α-Al<sub>2</sub>O<sub>3</sub> (space group No. 167), C substituting for Al, charge 0, C3 symmetry, atom: the defect's C, with 3 O as neighbours; r2SCAN; highest local vibrational mode (LVM) frequency with only this atom allowed to move 934 cm-1; Einstein wavenumber along the intermediate principal axis (all other atoms fixed) 932 cm-1; Einstein wavenumber along the softest principal axis (all other atoms fixed) 581 cm-1
single gas-phase pair of neutral S and Cr atoms, spin-polarized (unrestricted), lowest state found; scalar-relativistic MP2 (remark: unlike r2SCAN's); N<sub>α</sub> − N<sub>β</sub> at R = 0.4 Å 0.00; N<sub>α</sub> − N<sub>β</sub> at R = 0.8 Å 2; N<sub>α</sub> − N<sub>β</sub> at R = 0.9 Å 0.00; N<sub>α</sub> − N<sub>β</sub> at R = 1 Å 0.00; N<sub>α</sub> − N<sub>β</sub> at R = 1.1 Å 2; N<sub>α</sub> − N<sub>β</sub> at R = 1.2 Å 2
N_O defect in a-In-Ga-Zn-O with a cation ratio of In:Ga:Zn = 2:1:2, n-type limit (E<sub>F</sub> at the CBM), chemical potentials set by ½N<sub>2</sub> and ½O<sub>2</sub>, original first shell of the O site: Ga at 1.90 Å, Zn at 2.05, 2.05 and 2.05 Å; HISS (remark: a learned potential made the glass; not checked against measurements, and a related check on crystals missed; one site in one model); defect formation energy, q = +1 4.52 eV; defect formation energy, q = -1 3.75 eV
bare (110)-oriented molybdenum surface, surface Mo atom (bonded to 10 Mo, and to Al of the adsorbate; level with the adsorbate-free surface's top heavy atom; one of 3 alike) beside the adsorbed product of the step AlMe* → Al* + Me* (earlier: AlMe3 monomer dissociates at its bond to Me, then the fragment gives Me to the face), adsorption density 0.89 nm⁻²; PBEsol ΔSCF on r²SCAN+rVV10 geometries (remark: its lab check passed, but had no case like this; the product may have lower forms); BE(Mo 3d5/2) relative to the Fermi edge with single-line experimental calibration 227.55 eV; Mo 3d5/2 relative binding energy (substrate line set to zero) -0.34 eV
the reaction CHOH* → COH* + H* on Al-terminated θ-CuAl2(001); harmonic transition-state theory on RPBE//rev-vdW-DF2; log10 of the forward rate coefficient in s⁻¹ at 200 °C -2.5; log10 of the forward rate coefficient in s⁻¹ at 300 °C 0.4; log10 of the forward rate coefficient in s⁻¹ at 400 °C 2.4; log10 of the reverse rate coefficient in s⁻¹ per surface site at 300 °C, for unit coverages of the reacting species 5.8
amorphous InGaZnO4 (cooled at 3 K/ps), O atom (neighbours Ga at 1.89 Å (which has 3 O), In at 2.15 Å (6 O), Zn at 2.16 Å (5 O), In at 2.30 Å (6 O); 3.28 Å from the defect) at an O vacancy (charge +1; the missing O was bonded to 1 Ga and 2 Zn; nearest metals Ga at 1.8 Å, Zn at 2.1 Å, Zn at 2.1 Å, Zn at 3.2 Å and Zn at 3.5 Å); r2SCAN (remark: not checked against measurements; a learned potential made the glass; this form is never the stable one in HSE06); isotropic hyperfine interaction constant of the ¹⁷O nucleus -32.8 MHz; ¹⁷O HFC tensor principal value of least magnitude -23.3 MHz; intermediate-magnitude ¹⁷O A-tensor principal component -23.5 MHz; oxygen-17 principal hyperfine parameter A of largest magnitude -51.6 MHz
elementary step CH<sub>2</sub>C(OH)CHCO* + * → CH<sub>2</sub>C(O)CHCO* + H* on Rh(111); optB88-vdW//rev-vdW-DF2 (remark: not checked against measurements); reaction energy with each species adsorbed separately -0.20 eV
gas-phase reaction Ru(OAc)3 → Ru(OAc)2 + OAc; a collision-limit estimate on PBE0-D3(BJ) (remark: not checked against measurements); upper limit of log10 k∞ (k∞ in s⁻¹) at 200 °C -13.8; upper limit of log10 k∞ (k∞ in s⁻¹) at 300 °C -7.9; upper limit of log10 k∞ (k∞ in s⁻¹) at 400 °C -3.8
loss of the cyclic CH<sub>2</sub>CHCHCHCHCH ligand from adsorbed Ru(cyclo-CH<sub>2</sub>CHCHCHCHCH) to the Ru(10-15) surface, leaving Ru*; harmonic transition-state theory on rev-vdW-DF2 (remark: this method missed its lab check on barriers; DFT didn't follow the whole path); log10 of the forward rate coefficient in s⁻¹ at 200 °C 1.4; log10 of the forward rate coefficient in s⁻¹ at 300 °C 3.4; log10 of the forward rate coefficient in s⁻¹ at 400 °C 4.7; log10 of the reverse rate coefficient in s⁻¹ per surface site at 300 °C, for unit coverages of the reacting species 3.3
substrate-free HfO<sub>2</sub> film with a thickness of 6 cation layers, cut parallel to the (100) plane of the polar Pca21 crystal, polar c axis, bare surfaces; r²SCAN+rVV10 (remark: not checked against measurements); ECoN in cation layer 1 from the surface (mean of both sides) 4.9; ECoN in cation layer 2 from the surface (mean of both sides) 6.2; ECoN in cation layer 3 from the surface (mean of both sides) 6.6
amorphous In-Zn oxide (In:Zn = 2:1), In atom (bonded to 6 O; 3.16 Å from the defect) at interstitial H (charge -1; as H on metal; nearest metals Zn at 1.7 Å, In at 1.8 Å, Zn at 3.0 Å, In at 3.2 Å and In at 3.3 Å); r2SCAN (remark: such values missed their lab check, which had only other elements; a learned potential made the glass; usually not the lowest form at this charge; the sign means little, as η is near 1); ¹¹⁵In NQCC (C_Q) 174 MHz; asymmetry parameter of the nuclear quadrupole interaction 0.90
aqueous-phase, H<sub>2</sub>PO<sub>4</sub>⁻-mediated Si–N hydrolysis of the SiN_x cluster model Si(OH)<sub>3</sub>-NH<sub>2</sub>, with 3 extra explicit water molecules and 1 M etchant, via an associative route; r²SCAN-D4/SMD//B3LYP-D4 (remark: this method missed its lab check; ωB97M-V's Si-N barriers are far below those from measured etch rates); effective activation Gibbs energy at 25 °C (maximum rise above the lowest preceding minimum, reactants included) 14.7 kJ mol⁻¹; log₁₀(k<sub>TST</sub>/s⁻¹) per bond (25 °C, [etchant] = 1 M) 10.2
NiSi2, A step (close-packed, with a square microfacet) on the (111) surface, fluorite structure, unreconstructed, terrace ending in a whole Si-Ni-Si layer, one layer high, from the vicinal (335) surface with terraces 12.1 Å wide, second lowest-energy edge termination in PBEsol at midway chemical potentials, whose least coordinated atom is Si with 5 neighbours, with 1 more Si atom per period than the crystal and its terraces would have; PBEsol (remark: rough, as it depends on the slab's thickness; such dipoles came out smaller than the few measured ones); dipole moment per step-edge period μ<sub>step</sub> (positive for a work function decrease) -0.100 D
Mo(110) under a methylated silica monolayer that faces it with 4 metal-bound oxygens per Si8O12 cell, simplified model of a low-permittivity dielectric; RPA (remark: not checked against measurements; an idealized interface; sensitive to the k-points); energy gained as the hydroxylated monolayer bonds to the metal and releases H2 (positive if favorable) 0.989 J/m²
methyl-terminated amorphous SiO<sub>2</sub> with residual OH (2.8 Si-CH<sub>3</sub> and 1.4 OH per nm²), a model of SiOCH, reaction [C4H10O3Si]H* + Ru(EtCp)2 → [C4H10O3Si]Ru(EtCp)* + EtCpH (Ru(EtCp)2 = bis(ethylcyclopentadienyl)ruthenium) at a full inhibitor layer of butyltrihydroxysilane (bound by Si(nBu)(OH)3 → SiC4H11O3* + H*; 2.8 per nm²), less one molecule per cell,, 1.45 nm² surface unit cell, gas-phase pressure of 10 Pa; transition-state theory on r²SCAN+rVV10 (remark: not checked against measurements; one patch of a glass that a learned potential made; the separated products may be too high; the slab may have a lower form; with estimated vibrations); activation energy from the local Arrhenius slope for gaseous product desorption at 250 °C 1.24 eV; log10 of the frequency factor for desorption of the gaseous product in s⁻¹ at 250 °C 19.2; lg(k<sub>des</sub>/s⁻¹) for gaseous product desorption, T = 250 °C 7.3
amorphous phase of In-Ga-Zn-O with 1:1:4 cation stoichiometry, Zn atom (bonded to 4 O; 3.43 Å from the defect) at an O vacancy holding one H (charge +1; as H on metal; the missing O was bonded to 4 Zn; nearest metals Zn at 2.1 Å, Zn at 2.3 Å, Zn at 2.4 Å, Zn at 2.6 Å and Zn at 3.3 Å); r2SCAN (remark: not checked against measurements; a learned potential made the glass; includes a lasting rearrangement of the glass; without the cell's charged background, about 0.2 eV higher per unit of positive charge; with the core hole its sign may differ); initial-state chemical shift of the Zn 1s binding energy from its mean in the defect-free film 0.34 eV; defect-induced initial-state shift in the Zn 1s binding energy of the same atom 0.04 eV
bare (111)-oriented iridium surface, Si atom (in Cl2Si; bonded to 2 Cl, and to 3 Ir of the surface) of reacted SiHCl3 (split into Cl2Si (on Ir), H (on Ir) and Cl (on Ir)), adsorption density 0.98 nm⁻²; PBEsol ΔSCF on r²SCAN+rVV10 geometries (remark: not checked against measurements; other products may be lower); Si 2p3/2 binding energy shift vs. gaseous SiHCl<sub>3</sub> (reference Si bonded to H and 3 Cl) after adding the work function of the surface without the adsorbate -2.95 eV
solid Er(C11H20NO2)3 (C11H20NO2 has SMILES COCCN=C(C)C=C([O-])C(C)(C)C), 2 formula units per primitive cell of the P-1 molecular crystal; PBE0-D4//rev-vdW-DF2 (remark: the same calculation in rev-vdW-DF2 missed its lab check on differences between like compounds); magnitude of the static lattice energy (vibrations neglected) 146.7 kJ mol⁻¹; sublimation enthalpy at 298 K from the static energy with a −2RT correction 141.7 kJ mol⁻¹; D4 dispersion contribution to the static sublimation energy 186.8 kJ mol⁻¹
substrate-free Hf<sub>0.5</sub>Zr<sub>0.5</sub>O<sub>2</sub> film with a thickness of 7 cation layers, cut parallel to the (011) plane of the polar Pca21 crystal, adsorbate-free, polar along c, Hf and Zr ordered in alternate layers; PBEsol on r²SCAN+rVV10 geometries (remark: not checked against measurements; it may have no barrier to the lower form; only metastable); vacuum level offset ΔE<sub>vac</sub> (positive polar face minus negative polar face) -1.66 eV
(0001) face of wurtzite-structure ZnO after hydroxylation, carrying 5.6 OH bridges per nm², Si atom (in Cl3Si; bonded to 3 Cl, and to O of the surface) of reacted SiCl4 (split into Cl3Si (on O) and Cl (on Zn)), adsorption density 0.92 nm⁻²; HSE06 ΔSCF on r²SCAN+rVV10 geometries (remark: its lab check passed, but had no case like this; the slab has an unscreened polarization field; the slab's own field lowers the top's lines by roughly 0.2 eV against the substrate's; other products may be lower); Si 2p3/2 XPS binding energy referred to the vacuum level of the surface before adsorption and calibrated to a single measured peak 106.56 eV
initially bare Pt(111), after adsorbing 5.0 I per nm², reaction I(g) → I(surface), 0.80 nm² cell; r²SCAN+rVV10 (remark: this method missed its lab check; r2SCAN+rVV10's magnetism here may be an artefact); mean energy of reaction for building up this coverage from zero -2.93 eV
diamond cubic Si (space group Fd-3m), As migration by the vacancy mechanism, path: the lowest for long-range travel, on Si's site, paired with a vacancy of Si, charge 0; HSE06 (remark: a rival form or path lies close; the same calculation in r2SCAN missed its lab check); lowest eigenvalue of the saddle-point elastic dipole tensor relative to the orientation-averaged ground state (positive for lattice expansion) -19.7 eV; intermediate principal value of the saddle-point elastic dipole tensor relative to the orientation-averaged ground state (positive = expansive) -2.0 eV; max. principal value of the migration dipole tensor, transition state minus orientational average of the ground state (> 0 for expansion) 3.4 eV
single gas-phase pair of neutral He and Si atoms, most stable electronic state found; scalar-relativistic r²SCAN; ΔE from the lowest to the next-lowest electronic configuration found at R = 0.05 Å 0.99 eV; ΔE from the lowest to the next-lowest electronic configuration found at R = 2.2 Å 0.63 eV; ΔE from the lowest to the next-lowest electronic configuration found at R = 2.4 Å 0.39 eV; ΔE from the lowest to the next-lowest electronic configuration found at R = 2.6 Å 0.24 eV
gaseous CrO2H(OiPr), name: hydrido(isopropoxo)dioxochromium; binary-encounter-Bethe (BEB) theory on Hartree-Fock orbitals with an ωB97M-V threshold (remark: not checked against measurements; its ionization threshold is unsure; Hartree-Fock's electronic state may differ from DFT's); total electron-impact ionization cross section at 100 eV 14.4 Å²; total electron-impact ionization cross section at 200 eV 12.3 Å²; total electron-impact ionization cross section at 500 eV 7.62 Å²; total electron-impact ionization cross section at 1000 eV 4.73 Å²
amorphous oxide of In and Ga in the atomic ratio 3:1, O atom (of a hydroxyl; neighbours In at 2.18 Å (which has 5 O), In at 2.25 Å (5 O), In at 2.29 Å (6 O); H at 1.007 Å; 1.01 Å from the defect) at interstitial H (charge +1; as a hydroxyl; nearest metals In at 2.5 Å, In at 2.7 Å, In at 2.7 Å, Ga at 2.8 Å and Ga at 2.9 Å); HSE06 on r²SCAN geometries (remark: such values missed their lab check; a learned potential made the glass; includes a lasting rearrangement of the glass); ¹⁷O QCC (C_Q) -4.26 MHz; asymmetry parameter of the nuclear quadrupole interaction 0.62
H<sub>2</sub>S adsorbate on 4H-SiC(0001) with a complete Si–OH termination layer, associative (non-dissociative) adsorption at 1.02 nm⁻²; r²SCAN+rVV10 (remark: an idealized termination); adsorbate charge state from Bader charge analysis (net charge, electron gain negative) 0.01 e; adsorbate-induced shift of the vacuum level 0.03 eV
amorphous phase of In-Ga-Zn-O with 1:2:1 cation stoichiometry, O atom (bonded to 1 In and 2 Ga at 1.86 to 2.15 Å), sample 4, generated by quenching, no defect introduced; HSE06 on r²SCAN geometries (remark: such values missed their lab check; a learned potential made the glass); ¹⁷O QCC (C_Q) 5.14 MHz
gas-phase reaction ZrCp2Cl2 + H2O → ZrCp2Cl(OH) + HCl; r²SCAN-D4//PBE0-D3(BJ) (remark: not checked against measurements); ΔH(298 K) of reaction 46.1 kJ mol⁻¹
pristine RuAl (110) facet, O atom (bonded to H and C, and to Ru of the surface) of intact adsorbed acetic acid, adsorption density 1.00 nm⁻²; RPBE ΔSCF on r²SCAN+rVV10 geometries (remark: not checked against measurements); O 1s BE shift (adsorbate-free surface WF added, ref. O bound to H and C in AcOH gas) -2.27 eV
C (space group Fd-3m), Si migration by the interstitial mechanism, path: the lowest for long-range travel, charge 0; PBEsol (remark: a change of spin could lower the barrier); migration barrier 5.97 eV
gaseous ZrCpBr, name: bromo(cyclopentadienyl)zirconium; ωB97X-D3(BJ); min. Zr-C distance (centre to ligand) 2.427 Å; center-to-ligand d<sub>max</sub>(Zr–C) 2.514 Å; R_Zr–Br 2.533 Å; ∠Br–Zr–Cp 177 degrees
a 2-atom Rh cluster on bare GaN(10-10), lowest form found, unreacted with the surface; HSE06+D3(BJ)//r²SCAN+rVV10 (remark: the same calculation in r2SCAN+rVV10 missed its lab check); binding energy per atom relative to isolated adatoms (positive = bound) 0.57 eV; detachment energy of one atom to an isolated adatom 1.15 eV; energy released per atom on forming the adsorbed cluster from free gas-phase atoms (positive if exothermic) 3.41 eV